First-principles data

Calculations on the (11-20) surface of Ti2InN (space group R3m) (9.1 Å film) with HSE06 yield a density of states N(E) averaged over approximately E_F ± 0.2 eV of 0.396 states/eV per atom.
With r²SCAN, we obtain for a neutral cadmium vacancy in Cd1 S2 Se2 Zn3 (space group R3m, rhombohedral) (relative to the pure elements, supercell of 32 atoms) a formation enthalpy of 3.98 eV.
Calculations on La9Co2Sn3 (space group P-3m1) with SG4 yield a density of states N(E) averaged over approximately E_F ± 0.4 eV of 0.898 states/eV per atom.
With rVV10, we obtain for a neutral tantalum antisite on the tellurium site (site 3 of 4) in Se2 Ta2 Te4 W1 (space group P3m1, trigonal) (relative to the pure elements, supercell of 36 atoms) a formation enthalpy of 2.35 eV.
With PBEsol, we obtain for a scandium dopant on a platinum site in intermetallic Pt2Al3 (space group P-3m1, trigonal) (1/18 substitution) a substitution energy of 3.66 eV.
Calculations on the In1 Sb1 Se2 (10-10) surface (space group R-3m, rhombohedral) (slab thickness = 9.6 Å) with TASK yield an IP of 4.17 eV.
With PET-OMAD-S (machine-learned potential), we obtain for Au substituting for Ag (10-fold site) in CaAg6Ga4 (space group P-6m2) (1 in 18) a substitution energy of -0.51 eV.
With HSE06, we obtain for Hf1 S2 Sn1 Te2 (space group Cm, monoclinic) a density of states N(E) averaged over approximately E_F ± 0.4 eV of 0.202 states/eV per atom.
Calculations on As substituting for S in AgBiSBr2 (space group Cmcm) (1 in 6) with r²SCAN+D3(BJ) (remark: doubtful) yield a substitution energy of 1.44 eV.
Calculations on the Br1 H1 In1 (0 0 1) surface (space group C2/m, monoclinic) (slab thickness = 13.4 Å) with r²SCAN yield a surface energy per unit area of 0.08 J/m².
Calculations on the intermetallic Ca3Pd2Au (0 1 0) surface (space group Cmmm, orthorhombic) (slab thickness = 7.4 Å) with PBEsol yield a surface energy per unit area of 0.84 J/m².
Calculations on an iron dopant on a rhodium site (next to 12 Rh) in intermetallic TaRh7 (space group Fm-3m, cubic) (1/28 substitution) with PBEsol (remark: doubtful) yield a M_tot per cell of 1.663 Bohr magnetons.
With r²SCAN, we obtain for the La1 N1 Rh2 Si2 (1 0 0) surface (space group I4/mmm, tetragonal) (slab thickness = 4.0 Å) an E_vac − E_F of 4.15 eV.
With HSE06, we obtain for a thin (110)-oriented layer of intermetallic Fe4IrAl5 (thickness ≈ 8 Å) a net magnetization of 1.05 μ_B/atom.
With SG4, we obtain for the (110) surface of TaRh4Al5 (space group P4/mmm) (4.2 Å film) a calculated E_gap of 0.00 eV.
With r²SCAN, we obtain for the intermetallic Sc5Ru4Ga (1 1 0) surface (space group P4/mmm, tetragonal) (slab thickness = 9.1 Å) a density of states N(E) averaged over approximately E_F ± 0.2 eV of 0.751 states/eV per atom.